Calculated properties

- CaAs2O6 (P-31m), substitutional Mo impurity at the As site: r2SCAN with HSE06 band edges transition level above valence band (+1/0) 3.07 eV, transition level below conduction band (+1/0) 2.64 eV, transition level above valence band (0/-1) 4.67 eV, transition level below conduction band (0/-1) 1.04 eV
- LiHo3Ge2O8F2 (C2/c), Cl on O's site, site 8f at 0.16 0.43 0.37: r2SCAN with HSE06 band edges (remark: 4f levels left out) transition level above valence band (+1/-1) 4.09 eV, transition level below conduction band (+1/-1) 2.09 eV
- TiSnO4 (Cmmm), O-site vacancy, site 4j at 0 0.19 0.5: hybrid DFT (HSE06) (remark: further charges may be stable; By its imaginary polar vibration the perfect crystal would distort at 0 K, and these numbers are for the undistorted form) transition level above valence band (+2/0) 2.82 eV, transition level below conduction band (+2/0) 0.59 eV
- γ-Y2Si2O7 (P21/c), interstitial Si: hybrid DFT (HSE06) transition level above valence band (+4/+2) 3.12 eV, transition level below conduction band (+4/+2) 3.61 eV, transition level above valence band (+2/+1) 4.00 eV, transition level below conduction band (+2/+1) 2.73 eV, transition level above valence band (+1/0) 4.38 eV, transition level below conduction band (+1/0) 2.34 eV
- La3CuGeSe7 (P63), substitutional Mg impurity at the Cu site: r2SCAN+rVV10 with HSE06 band edges (remark: further charges may be stable) transition level above valence band (+1/0) 2.11 eV, transition level below conduction band (+1/0) 0.03 eV
- β-Ga2O3 (C2/m), S–S defect pair (S_O–S_O): PBE0 (remark: S_O–S_O(+4) may not be converged; the host may rearrange around S_O–S_O(+4)) transition level above valence band (+4/+2) 1.08 eV
- LaYZn2As2O2 (P4mm), substitutional C impurity at the As site, site 1b at 0.5 0.5 0.8: hybrid DFT (HSE06) transition level above valence band (0/-1) 0.01 eV, transition level below conduction band (0/-1) 1.56 eV
- Sr2Bi2O7 (Imma), Bi-site vacancy, site 4d at 0.25 0.25 0.75: r2SCAN with HSE06 band edges (remark: further charges may be stable) transition level above valence band (+3/+2) 1.49 eV, transition level below conduction band (+3/+2) 0.18 eV
- CuPt-ordered InGaP2 (R3m), P on the Ga site: hybrid DFT (HSE06) transition level above valence band (+2/+1) 0.67 eV, transition level below conduction band (+2/+1) 0.82 eV, transition level above valence band (+1/0) 0.87 eV, transition level below conduction band (+1/0) 0.61 eV
- HfZrO4 (Pc), Ga on Hf's site next to Ta on Hf's site, an ordered alloy: DFT (r2SCAN) (remark: some electrons of Ga_Hf–Ta_Hf(-4) may be the host's own; the host may rearrange around Ga_Hf–Ta_Hf(-4)) transition level above valence band (-2/-4) 4.47 eV
- Cu4Zr7S16 (R3m), interstitial H atom: r2SCAN with HSE06 band edges transition level above valence band (+1/0) 1.08 eV, transition level below conduction band (+1/0) 0.01 eV
- bixbyite In2O3 (Ia-3), F on O's site next to a vacancy of O: DFT (r2SCAN) transition level above valence band (+3/+2) 1.32 eV, transition level above valence band (+2/+1) 1.48 eV
- 2H-MoS2 (P63/mmc), substitutional Rh impurity at the Mo site: r2SCAN+rVV10 with HSE06 band edges transition level above valence band (+1/0) 0.35 eV, transition level below conduction band (+1/0) 1.13 eV, transition level above valence band (0/-1) 0.77 eV, transition level below conduction band (0/-1) 0.71 eV, transition level above valence band (-1/-2) 1.41 eV, transition level below conduction band (-1/-2) 0.07 eV
- B1 LaP, P-site vacancy: r2SCAN+rVV10 with HSE06 band edges (remark: further charges may be stable; Its formation energy is below zero at every Fermi level, so either the crystal takes up this defect in bulk, or a competing phase that would limit it isn't listed) transition level above valence band (+3/+2) 0.10 eV, transition level below conduction band (+3/+2) 0.02 eV
- Ga2TeS2 (Cc), substitutional Mg impurity at the Ga site, site 4a at 0.15 0.41 0.48: hybrid DFT (HSE06) (remark: further charges may be stable) transition level above valence band (+1/0) 0.08 eV, transition level below conduction band (+1/0) 2.45 eV, transition level above valence band (0/-1) 0.33 eV, transition level below conduction band (0/-1) 2.20 eV
- MoFe2P12 (Pbcn), O on P's site, site 8d at 0.09 0.44 0.36: r2SCAN with HSE06 band edges transition level above valence band (+1/0) 0.56 eV, transition level below conduction band (+1/0) 0.08 eV